Simulation summary

Cs2AgRhCl6 (Fm-3m) by WC (remark: doubtful: it includes the strain energy of another functional's geometry) -> E<sub>form</sub> -1.2 eV atom⁻¹
orthorhombic BaCaZnAs<sub>2</sub> (Cmc2<sub>1</sub>, orthorhombic) by mBEEF (remark: doubtful: it includes the strain energy of another functional's geometry) -> E<sub>form</sub> -1.1 eV atom⁻¹
ScPdP (F-43m) by RPA@r2SCAN -> E<sub>form</sub> -1.1 eV atom⁻¹
tetragonal Na<sub>2</sub>HgTe<sub>2</sub> (I4/mmm, tetragonal) by MACE-MPA-0 (machine-learned potential) -> E<sub>form</sub> -0.6 eV atom⁻¹